Task: estimate the r2SCAN meta-GGA result for an arsenic-on-germanium substitution (site 2 of 6) in Ge3Si2 (P1) (1 of 18 replaced) (remark: doubtful: it includes the strain energy of another functional's geometry).
Answer: energy of substitution 0.64 eV

Q: What does r2SCAN meta-GGA give for a chlorine-on-selenium substitution (site 4 of 5) in a sheet of Sn3SSe5 (1 of 15 replaced)?
A: The energy of substitution is -0.72 eV.

Q: What does MACE-MPA-0 (machine-learned potential) give for Au substituting for Pb in La2PbS4 (I-42d) (1 in 4) (remark: doubtful)?
A: The energy of substitution is 1.42 eV.

Q: What does revPBE give for iron at a substitutional site in fcc iridium (Fm-3m) (1 of 27 replaced) (remark: doubtful: it includes the strain energy of another functional's geometry)?
A: The energy of substitution is -0.20 eV.

Q: What does GGA-PBE give for a silicon-on-gallium substitution in In2GaAlN4 (I-4) (1 of 4 replaced)?
A: The energy of substitution is -0.96 eV.

Q: What does DFT-LDA give for Bi substituting for Ge (site 2 of 2) in Ge5SiN8 (I-4) (1 in 10) (remark: doubtful: it includes the strain energy of another functional's geometry)?
A: The energy of substitution is 4.62 eV.

Q: What does GGA-PBEsol give for Hf substituting for Mo in Mo (Im-3m) (1 in 32) (remark: doubtful: it includes the strain energy of another functional's geometry)?
A: The energy of substitution is -0.48 eV.

Q: What does MACE-MPA-0 (machine-learned potential) give for Al substituting for Ti in Pb3ZrTi2O9 (Cmm2) (1 in 4)?
A: The energy of substitution is 1.98 eV.

Q: What does rSCAN give for a tin-on-phosphorus substitution (site 1 of 2) in niobium phosphide (Imm2) (-3% (100) epitaxial strain, dopant fraction 1/18) (remark: doubtful: it includes the strain energy of another functional's geometry)?
A: The energy of substitution is 3.91 eV.

Task: estimate the GGA-PBEsol result for an indium-on-cadmium substitution in CdAl2SO3 (R-3m) (1 of 4 replaced).
Answer: energy of substitution 0.20 eV

Task: estimate the GGA-PBEsol result for a zinc-on-aluminum substitution in Ni12Al2BiSb (Fmm2) (1 of 4 replaced).
Answer: energy of substitution 1.11 eV

Task: estimate the rSCAN result for a bismuth-on-tin substitution (site 2 of 3) in Sn3Si7 (R3m) (1 of 12 replaced) (remark: doubtful: it includes the strain energy of another functional's geometry).
Answer: energy of substitution 1.20 eV